* CsNbTeO6 (No. 46): r²SCAN calculated VBM–CBM gap 3.09 eV